{"formula": "amorphous phase of InGaZnO4 (270 K/ps quench)", "case": "Zn atom (bonded to 4 O; 3.59 Å from the defect) at an O vacancy holding two H (charge +2; as one H on metal and a hydroxyl; the missing O was bonded to 2 In and 1 Ga; nearest metals Ga at 1.8 Å, In at 2.4 Å, Zn at 2.9 Å, In at 3.0 Å and In at 3.7 Å)", "xc": "HSE06 on r2SCAN geometries", "remark": "such values missed their lab check; a learned potential made the glass", "⁶⁷Zn quadrupolar coupling constant C_Q [MHz]": 24.1}